Compound, Space group, System, Functional, Result
rhombohedral Ba2PCl, No. 166, electrons, r²SCAN + SOC, thermoelectric power (TEP) at 300 K with doping of 1e+18 per cubic centimetre -510 uV/K; thermoelectric power (TEP) at 300 K with doping of 1e+19 per cubic centimetre -314 uV/K; thermoelectric power (TEP) at 300 K with doping of 1e+20 per cubic centimetre -136 uV/K; thermoelectric power (TEP) at 300 K with doping of 1e+21 per cubic centimetre -35 uV/K
hexagonal VCrS4, No. 187, temperature: 600 K, r²SCAN+rVV10, median mean free path (MFP) of heat-conducting phonons 45 nm; median phonon group velocity (heat-carrying modes) 3.7 km s⁻¹; thermal-conductivity-weighted median phonon lifetime 8.2 ps
tetragonal Ir5Hf3B2, No. 127, electrons, HSE06 + SOC, (PF/τ)_max (600 K) 0.0096 ×10¹⁰ W/(m K² s); (PF/τ)_max (900 K) 0.22 ×10¹⁰ W/(m K² s)
orthorhombic VBaOF4, No. 43, -, r²SCAN+U and HSE06, optical dielectric constant 2.55; ionic dielectric constant 10.6; refractive index 1.60; Δn 0.023; sub-bandgap reflectance 0.053; electronic polarizability 8.16 Å³ per formula unit